{"formula": "HI₂Lu", "sg": "#160", "case": "temperature: 300, doping: 19", "xc": "r²SCAN", "electron inertial (conductivity) effective mass at 300 K for n = 10¹⁹ cm⁻³ [m₀]": 0.74, "complexity factor at 300 K under 10¹⁹ cm⁻³ electron doping": 7.5, "maximum n-type power factor along the best axis at 300 K (τ = 10 fs) [μW/(cm K²)]": 38.8, "hole conductivity effective mass at 300 K and a carrier concentration of 10¹⁹ cm⁻³ [m₀]": 1.02, "Fermi surface complexity factor at a hole concentration of 10¹⁹ cm⁻³ and 300 K": 1.4, "maximum p-type power factor along the best axis at 300 K (τ = 10 fs) [μW/(cm K²)]": 5.7}